Compound & Symmetry & Case & Method & Remark & Result \\
\hline
reaction AlH3(N(CH3)3)* → AlH3* + N(CH3)3* on Al/Sc-terminated Al3Sc(111) precovered with 10.3 Sc per nm² & - & 1.16 nm² surface supercell & harmonic transition-state theory on optB88-vdW//rev-vdW-DF2 & the same calculation in rev-vdW-DF2 missed its lab check on clean surfaces' barriers; may be too fast, as any rise to the separated fragments isn't counted; further bonds break past the saddle & log10 of the reactive sticking probability at 300 °C 0.0 \\
W(110) (clean surface) & - & reaction Mo(NtBu)2(NMe2)2 → Mo(NtBu)2(NMe2)* + NMe2* (Mo(NtBu)2(NMe2)2 = bis(tert-butylimido)bis(dimethylamido)molybdenum) at a full inhibitor layer of butylphosphonic acid (bound by BuPO3H2 → PC4H10O3* + ½ H2; 5.4 per nm²), less one molecule per cell,, at a gas pressure of 10 Pa, in a 1.48 nm² simulation cell & transition-state theory on rev-vdW-DF2//r2SCAN+rVV10 & not checked against measurements; from a constrained structure, not a true saddle; its electronic state is in doubt; the inhibitors move aside, over an unknown barrier; the reference layer relaxed to a lower form; with estimated vibrations & decadic logarithm of the rate coefficient in s⁻¹ for reaction out of the adsorbed state at 250 °C -84.1 \\
amorphous SiO$_2$ at 4.1 OH per nm² with surface O-MoOCl$_3$* formed via O-H* + MoOCl$_4$ → O-MoOCl$_3$* + HCl & - & reaction MoOCl3* + H2 → MoHOCl2* + HCl, 1.45 nm² surface unit cell & rev-vdW-DF2//r2SCAN+rVV10 & not checked against measurements; one patch of a glass that a learned potential made; the slab has a lower form & activation barrier from the adsorbed state 1.26 eV; transition-state energy referenced to the reactants at infinite separation 1.24 eV; final-state energy with products adsorbed, relative to reactants at infinite separation 0.66 eV; ΔE, separated reactants → separated products 1.02 eV; E$_{des}$ of the gaseous product 0.35 eV \\
polar orthorhombic (Pca21) ZrO2 with Ti on 12.5% of the cation sites & - & (001) film at 0% biaxial strain, one quasi-random Zr28Ti4O64 cell & HSE06 on r2SCAN+rVV10 geometries & not checked against measurements & calculated band gap (counting any defect levels) 4.61 eV \\
SiMe3(OMe) adsorbed on bare β-Mo2N(001) & - & non-dissociative adsorption, θ = 0.69 nm⁻² & r2SCAN+rVV10 & the surface is metastable, as it has a lower form & net charge of the adsorbed species by Bader partitioning -0.09 e; adsorption-induced work function change -0.83 eV \\
single O$_2$ molecule in an interstitial position in amorphous InGaZnO$_4$ cooled from the melt at 270 K/ps & - & next to a void, where at charge 0 it settles as molecular O$_2$ in the triplet state, one O lacking metal bonds and the other forming a 2.59 Å bond to In & HSE06 hybrid DFT & a learned potential made the glass; not checked against measurements, and a related check on crystals missed; one site in one model & (0/2−) charge transition level below the CBM 0.58 eV; (0/1−) charge transition level below the CBM 1.07 eV; (1−/2−) charge transition level below the CBM 0.09 eV \\
AlN(0001) surface with 3/4 of the topmost Al atoms terminated by NH$_2$ and the remaining 1/4 by NH$_3$ & - & surface N atom (bonded to 3 H and Al; donating an H bond to Br, donating 2 H bonds to N; 0.1 Å below the adsorbate-free surface's top heavy atom) beside reacted HBr (split into Br (with no bond to the surface) and H (on N)), adsorption density 1.00 nm⁻² & r2SCAN ΔSCF on r2SCAN+rVV10 geometries & its lab check passed, but had no case like this; the slab has an unscreened polarization field; the slab's own field lowers the top's lines by roughly 0.55 eV against the substrate's; other products may be lower & N 1s XPS binding energy referred to the vacuum level of the surface before adsorption and calibrated to a single measured peak 402.98 eV; N 1s BE shift from the substrate signal 2.28 eV; N 1s initial-state shift vs. the substrate line 1.24 eV \\
wurtzite-structure GaN with 8.33% of its cation sites occupied by La & - & (0001) thin film, in-plane biaxial strain +3%, one Ga$_{44}$La$_4$N$_{48}$ quasirandom supercell, homogeneous ferroelectric switching along the path through the planar h-BN-like configuration & HSE06 on r2SCAN+rVV10 geometries & - & calculated band gap (at the transition state) 2.55 eV \\
ZnTe & #216 & slip by 1/2[1$\bar{1}$0] on the (111) plane, shuffle set, 2% biaxial tensile strain in the slip plane & HSE06 on r2SCAN geometries & not checked against measurements & unstable stacking energy, atoms relaxed laterally as well as along the fault normal 692 mJ/m² \\
gaseous BeMe2 & - & name: dimethylberyllium & ωB97X-D3(BJ) & - & r(Be-C) (center to ligand) 1.688 Å; carbon–beryllium–carbon angle 180 deg \\
adsorbed copper cluster of 4 atoms on single-layer MoTe$_2$ & - & energetically preferred 3D or upright adsorption geometry & r2SCAN+rVV10 & - & shortest Cu-Cu internuclear distance in the cluster 2.28 Å; shortest distance to a surface Te atom 2.54 Å; Q$_{Bader}$ of the cluster 0.17 e; Hirshfeld net spin population N↑ − N↓ of the cluster 0.0 Bohr magnetons; adhesion energy of the cluster to the support, without cluster relaxation energy (positive = attractive) 2.96 eV \\
interstitial W inside the layer in free-standing monolayer 2H-WTe2 & - & - & HSE06 hybrid DFT & the defect holds the carrier little better than the perfect sheet does; such values missed their lab check & (1−/2−) charge transition level above the VBM 1.89 eV; (1−/2−) charge transition level below the CBM -0.36 eV; (-1/-2) charge transition level relative to the vacuum level -3.11 eV \\
gas-phase reaction HfCl3(NSi2H6) → HfCl3 + NSi2H6 & - & NSi2H6: disilylamido & a collision-limit estimate on ωB97M(2)//PBE0-D3(BJ) & not checked against measurements & log10 k$_∞$ (s⁻¹), upper bound, 200 °C -34.3; log10 k$_∞$ (s⁻¹), upper bound, 300 °C -24.9; log10 k$_∞$ (s⁻¹), upper bound, 400 °C -18.3 \\
CH$_3$CCC(CH$_3$)O on Al/Ni-terminated NiAl(110) & - & - & rev-vdW-DF2 & - & ZPE change on adsorption 0.03 eV; net charge of the adsorbed species by Bader analysis -1.63 e; work function change upon adsorption at one adsorbate per 0.94 nm² -0.85 eV; highest harmonic vibrational frequency of the adsorbate 3051 1/cm \\
bixbyite Y$_2$O$_3$ & - & vacancy–N complex (v$_{\mathrm{Y}}$–N$_{\mathrm{O}}$), minimum-energy configuration at every charge state & DD-r2SCAN & the supercell may bias an open shell's anisotropy; not checked against measurements & lowest eigenvalue of the elastic dipole tensor in charge state +1, with the Fermi level at the VBM (positive for lattice expansion) -6.2 eV; middle eigenvalue of the elastic dipole tensor, charge state +1, E$_F$ at the valence band maximum (positive for lattice expansion) 2.0 eV; P$_{max}$(q = +1, E$_F$ = E$_{VBM}$), largest eigenvalue of the elastic dipole tensor (positive = expansion) 3.1 eV \\
SiH$_3$CH$_2$CHCH$_2$ adsorbate on a Ni/Si-terminated NiSi(010) slab (bulk axes b < a < c) & - & - & rev-vdW-DF2 & this method missed its lab check on binding energies & harmonic-oscillator adsorption free energy at 10 Pa, 200 °C -1.17 eV; harmonic-oscillator adsorption free energy at 10 Pa, 300 °C -0.85 eV; harmonic-oscillator adsorption free energy at 10 Pa, 400 °C -0.53 eV \\
a-InGaO (In:Ga = 1:5) & - & In atom (neighbours O at 2.07, 2.09, 2.10, 2.17 and 2.34 Å; nearest metal Ga at 3.26 Å; 5.02 Å from the defect) at an O vacancy (charge +1; the missing O was bonded to 1 In and 2 Ga; nearest metals Ga at 1.5 Å, Ga at 2.5 Å, In at 2.6 Å, In at 3.4 Å and Ga at 3.6 Å) & LAK on r2SCAN geometries & not checked against measurements; a learned potential made the glass; the isotropic part lacks core polarization; this form is never the stable one in HSE06 & ¹¹⁵In isotropic hyperfine coupling constant 90.0 MHz; A$_{min}$(¹¹⁵In) (hyperfine principal value of smallest magnitude) 87.0 MHz; principal hyperfine parameter A$_{ii}$ of ¹¹⁵In (second largest in magnitude) 87.0 MHz; principal hyperfine parameter A$_{ii}$ of ¹¹⁵In (largest in magnitude) 97.0 MHz \\
bare Co(0001) & - & C atom (in C6H5S; bonded to H and 2 C, and to Co of the surface; C-C 1.43 to 1.44 Å, C-surface Co 2.32 Å; one of 2 alike) of reacted PhSH (split into C6H5S (on Co) and H (on Co)), coverage 1.19 per nm² & PBEsol ΔSCF on r2SCAN+rVV10 geometries & its lab check passed, but had no case like this; other products may be lower & E$_B$(C 1s) (E$_F$ = 0, calibrated to one experimental line) 284.72 eV \\
H interstitial in amorphous In-Ga-Zn-O (In:Ga:Zn = 2:1:2) & - & mean across sites & HSE06 (relaxed in HSE06) & a learned potential made the glass; not checked against measurements; in r2SCAN it would probably ionise first at some sites & E$_a$,min of a single metal-to-metal H hop, q = -1 0.88 eV \\
IrTe2 & P-3m1 & r2SCAN structure & LAK & without dispersion, so weakly bound layers or chains may lie too far apart & ballistic conductance per unit area across the (0001) plane 0.418 ×10¹⁵ S/m²; ballistic conductance per unit area across the (10$\bar{1}$0) plane 0.600 ×10¹⁵ S/m²; ballistic conductance per unit area across the (11$\bar{2}$0) plane 0.596 ×10¹⁵ S/m²; ballistic conductance per unit area across the (10$\bar{1}$1) plane 0.552 ×10¹⁵ S/m² \\
ZrO$_2$($\bar{1}$11) (monoclinic, hydroxylated, bridging OH at 4.5 nm⁻²) & - & surface O atom (bonded to 4 Zr; 2.6 Å below the surface's top heavy atom; one of 6 alike) & PBEsol ΔSCF on r2SCAN+rVV10 geometries & its lab check passed, but had no case like this & binding energy E$_b$ of the oxygen 1s level with respect to the vacuum level on a scale anchored to one measured peak 534.77 eV; O 1s BE shift from the substrate signal -0.06 eV \\
(0001) face of SiC (4H polytype) bearing one OH per uppermost Si atom & - & Hf atom (bonded to 4 F, and to 3 O of the surface) of intact adsorbed HfF4, adsorption density 1.02 nm⁻² & r2SCAN ΔSCF on r2SCAN+rVV10 geometries & its lab check passed, but had no case like this; an idealized termination; its calibration, in a metal, may not carry over; less sure for a transition metal in a compound & Hf 4f7/2 XPS binding energy referred to the vacuum level of the surface before adsorption and calibrated to a single measured peak 22.02 eV \\
Ni$_3$Sn & #59 & a < b setting & TASK & not checked against measurements & ballistic conductance per unit area across the (001) plane 0.760 ×10¹⁵ S/m²; ballistic conductance per unit area across the (100) plane 0.776 ×10¹⁵ S/m²; ballistic conductance per unit area across the (010) plane 0.675 ×10¹⁵ S/m²; ballistic conductance per unit area across the (110) plane 0.764 ×10¹⁵ S/m²; ballistic conductance per unit area across the (101) plane 0.816 ×10¹⁵ S/m²; ballistic conductance per unit area across the (011) plane 0.703 ×10¹⁵ S/m² \\
isolated neutral Al–Xe atom pair & - & pair energy minus the sum of the isolated-atom energies, lowest state found & scalar-relativistic PBE0 & not checked against measurements & E$_{int}$ at R = 3.25 Å 0.009 eV; E$_{int}$ at R = 3.5 Å -0.024 eV \\